{"formula": "MgZn2Al2(100) slab", "sg": "I4/mmm", "case": "9.7 Å slab", "xc": "r²SCAN", "mean nearest-neighbour distance [Å]": 2.563, "slab thickness d between the centres of the outermost atoms [Å]": 7.731, "minimum interatomic distance [Å]": 2.372}
{"formula": "CuIn2Se3Cl(010) slab", "sg": "Cm", "case": "4.1 Å slab", "xc": "r²SCAN", "mean nearest-neighbour distance [Å]": 2.395, "slab thickness d between the centres of the outermost atoms [Å]": 3.362, "minimum interatomic distance [Å]": 2.222}
{"formula": "Na2LiPSe4", "sg": "I-4", "case": "(100) surface, 14.2 Å film", "xc": "HSE", "mean nearest-neighbour distance [Å]": 2.435, "slab thickness d between the centres of the outermost atoms [Å]": 13.15, "minimum interatomic distance [Å]": 2.175}
{"formula": "WRh4Pt4(001) slab", "sg": "I4/mmm", "case": "3.9 Å slab", "xc": "r²SCAN", "mean nearest-neighbour distance [Å]": 2.553, "slab thickness d between the centres of the outermost atoms [Å]": 2.353, "minimum interatomic distance [Å]": 2.523}
{"formula": "Cu2InGaSe2Te2(100) slab", "sg": "C2", "case": "5.9 Å slab", "xc": "HSE", "mean nearest-neighbour distance [Å]": 2.467, "slab thickness d between the centres of the outermost atoms [Å]": 5.549, "minimum interatomic distance [Å]": 2.307}
{"formula": "Co2PtNi2", "case": "thin (110)-oriented layer, film thickness ~7 Å, plane indexed on the ordered lattice, Mn replacing the outermost Pt atoms", "xc": "GGA-PBEsol", "mean nearest-neighbour distance [Å]": 2.376, "vertical height h between the lowest and highest atoms [Å]": 5.665, "dNN between a substituted site and the rest of the film [Å]": 2.551}
{"formula": "Sr4CaS5(100) slab", "sg": "I4/mmm", "case": "6.3 Å slab", "xc": "HSE", "mean nearest-neighbour distance [Å]": 2.909, "slab thickness d between the centres of the outermost atoms [Å]": 4.202, "minimum interatomic distance [Å]": 2.818}
{"formula": "Pt3AuZn4", "sg": "P4/mmm", "case": "(110) surface, 8.1 Å film", "xc": "r²SCAN", "mean nearest-neighbour distance [Å]": 2.627, "slab thickness d between the centres of the outermost atoms [Å]": 6.335, "minimum interatomic distance [Å]": 2.554}
{"formula": "CdHgZnS3(100) slab", "sg": "P21", "case": "6.0 Å slab", "xc": "HSE", "mean nearest-neighbour distance [Å]": 2.394, "slab thickness d between the centres of the outermost atoms [Å]": 4.080, "minimum interatomic distance [Å]": 2.372}
{"formula": "Ag4Zn5Al(110) slab", "sg": "P4/mmm", "case": "3.9 Å slab", "xc": "r²SCAN", "remark": "doubtful: the k-mesh, or the interpolation on it, may be too coarse", "mean nearest-neighbour distance [Å]": 2.727, "slab thickness d between the centres of the outermost atoms [Å]": 2.077, "minimum interatomic distance [Å]": 2.677}
{"formula": "Pt4Ag(001) slab", "sg": "C2/m", "case": "12.0 Å slab", "xc": "r²SCAN", "mean nearest-neighbour distance [Å]": 2.679, "slab thickness d between the centres of the outermost atoms [Å]": 10.47, "minimum interatomic distance [Å]": 2.636}
{"formula": "FrK2NbO4(100) slab", "sg": "I-42m", "case": "9.7 Å slab", "xc": "HSE", "mean nearest-neighbour distance [Å]": 2.185, "slab thickness d between the centres of the outermost atoms [Å]": 8.370, "minimum interatomic distance [Å]": 1.831}